Computed values

formula & space group & case & theory & remark & computed energy gap [eV] & measured \\
\hline
Mg$_2$AuZn$_3$ & R$\bar{3}$m & - & HSE & - & 0.0 & - \\
BiAsSe$_3$ & R3m & - & HSE06+D3(BJ) & - & 0.6 & - \\
BaMgIn$_3$ & I4mm & - & GGA-PBEsol & - & 0.0 & - \\
W$_2$ZnO$_4$ & Fd$\bar{3}$m & -2.25% biaxial strain parallel to (111), zero out-of-plane strain & HISS & - & 0.0 & - \\
K$_2$NaSbS$_2$Se$_2$ & Fmm2 & - & HSE12s & - & 2.7 & - \\
Hg4CdS5 & R3m & on the lattice of Hg4ZnS5 & r²SCAN & doubtful: the gap is so narrow that the bands may be crossed or inverted & 0.1 & - \\
Mg$_6$NPAs$_2$ & Fm$\bar{3}$m & - & HSE & - & 1.5 & - \\
Ti2N2O & Cmc21 & - & r2SCAN+D3(BJ) & - & 2.4 & - \\
Y6MoO12 & R-3 & +3% shear strain between [11-20] and [1-100] & HSE & - & 3.6 & - \\
BaTiF$_6$ & Cmme & in the unit cell of BaZrF$_6$ & SCAN+rVV10 & - & 4.4 & - \\
tetragonal SiS2 & I-42d & -0.8% biaxial strain in the (001) plane & r²SCAN & - & 3.5 & - \\
La3FeSb & P4mm & - & HSEsol & - & 0.0 & - \\
BiNbO$_4$ & C2/c & - & DSH+SOC & - & 3.9 & BiNbO4 (phase not stated): band gap 3.5 eV \\
CsKLi2Cl4 & Cmmm & - & HISS+SOC & - & 6.1 & - \\
AlAsGa$_2$InP$_3$ & Pm, no. 6 & - & HSE & - & 1.9 & - \\
AgBC$_4$N$_4$ & P$\bar{4}$3m & - & HISS & - & 6.7 & - \\
HgSc2Se4 & P-42m & cell parameters taken from HgGa2Se4 & B1WC & - & 1.6 & - \\
HfZrLiAg & P4mm & - & HISS & - & 0.0 & - \\
WRu$_2$VC$_4$ & Pmm2 & - & HSE & - & 0.0 & - \\
Pb7Ge4Si & P3m1 & on the lattice of Sn7Ge4Si & HSEsol+SOC & - & 0.0 & - \\
Lu4N2O3 & C2/m & - & DSH+SOC & - & 3.9 & - \\
Ba$_6$Se$_3$TeS$_2$ & C2/m & -3% biaxial strain parallel to (001) & B3LYP & - & 2.9 & - \\
SnPbGe$_2$Si$_8$ & P1 & - & GGA-PBEsol & doubtful: the gap is so narrow that the bands may be crossed or inverted & 0.1 & - \\
Ba2LaNbO6 & C2/m & +2% uniaxial strain along [100] & r²SCAN & - & 3.6 & - \\